Simulation summary

With DFT-PBEsol, we obtain for a neutral chlorine monovacancy (2-fold site) in monoclinic KAgCl3 (C2/c) (30-site supercell, all Δμ = 0 relative to the elemental phases) (remark: doubtful) an E_f of 1.17 eV.
Calculations on a (0 1 0)-oriented surface of monoclinic Sc3AsTe2 (C2/c) (thickness t = 18.0 Å) with hybrid DFT (HSE06) yield a calculated band gap Eg of 0.00 eV.
With hybrid DFT (HSE06), we obtain for indium replacing zirconium in monoclinic zirconium oxide (1/16 substitution) an energy of substitution of 8.65 eV.
With DFT-PBEsol, we obtain for monoclinic CsSnSb (C2/m) a density of states within about 0.2 eV of the Fermi energy of 0.141 states/eV per atom, a G_VRH of 7.44 GPa, a Hill-averaged Young's modulus of 19.38 GPa, a polycrystalline Poisson's ratio ν (Hill average) of 0.302, a polycrystalline longitudinal elastic wave velocity vl of 2.237 km/s and a polycrystalline transverse sound velocity of 1.193 km/s.
With PET-MAD-S 1.6 (machine-learned potential), we obtain for palladium replacing gold in tetragonal BaAuSn3 (I4mm) (1/5 substitution) an energy of substitution of -0.70 eV.
Calculations on a neutral Ga vacancy (site 1 of 3) in Mg2NiGa8 (P4/mmm) (33-atom cell, from the pure elements) with hybrid DFT (HSE06) (remark: doubtful: it includes the strain energy of another functional's geometry) yield an E_f of -0.07 eV.
Calculations on tetragonal Fe10B4GaGe (I422) with DFT-PBEsol yield a calculated band gap Eg of 0.00 eV.
With DFT (r2SCAN), we obtain for orthorhombic Ba3SrMg2S4Br4 (Amm2) a cell volume per atom of 28.8 Å³/atom.